(110) CoPtCuAl₅ surface (P4mm), 6.0 Å thick film | HSE06 | average DOS within approximately ±0.2 eV of the Fermi level 0.322 states/eV per atom | spin polarization around the Fermi energy -0.24 % | largest on-site spin moment 1.613 Bohr magnetons
(110) Rh₄PdAl₅ surface (P4/mmm), 6.3 Å thick film | SG4 | average DOS within approximately ±0.2 eV of the Fermi level 0.550 states/eV per atom
(010) SrInSn₄ surface (Immm), 7.0 Å thick film | HSE06 | average DOS within approximately ±0.2 eV of the Fermi level 0.342 states/eV per atom
Pt₂Ag₃ (R-3m) | HSE12s | average DOS within approximately ±0.2 eV of the Fermi level 0.311 states/eV per atom
YZnGa₃, slab model of the (100) surface, t ≈ 8 Å, outermost Ga atoms replaced with Al | PBEsol (remark: doubtful) | average DOS within approximately ±0.2 eV of the Fermi level 0.335 states/eV per atom
AgCuSb (I4/mmm) | PBEsol | average DOS within approximately ±0.2 eV of the Fermi level 0.379 states/eV per atom
Hf₂TaSe₆ (R-3), free-standing 2D crystal, 1 monolayer | vdW-DF-C09 (remark: doubtful) | average DOS within approximately ±0.2 eV of the Fermi level 0.449 states/eV per atom
Cr2Rh3Zn (P4/mmm), (110) surface, 4.2 Å film | r2SCAN | average DOS within approximately ±0.2 eV of the Fermi level 1.013 states/eV per atom | spin polarization around the Fermi energy 64.31 % | largest on-site spin moment 3.286 Bohr magnetons
(101) Y₅PtAu₄ surface (P4/mmm), 10.4 Å thick film | MS-PBEl | average DOS within approximately ±0.2 eV of the Fermi level 0.686 states/eV per atom
BaLaPd2P2 (P-3m1), (11-20) surface, 4.2 Å film | r2SCAN (remark: doubtful) | average DOS within approximately ±0.2 eV of the Fermi level 0.809 states/eV per atom
(110) Sr₄Mg₃Zn₂ surface (C2/m), 8.5 Å thick film | r2SCAN | average DOS within approximately ±0.2 eV of the Fermi level 0.920 states/eV per atom
hafnium digermanide (HfGe₂) (P6₂22), (0001) surface, 16.3 Å thick film | r2SCAN+SOC (remark: doubtful) | average DOS within approximately ±0.2 eV of the Fermi level 0.437 states/eV per atom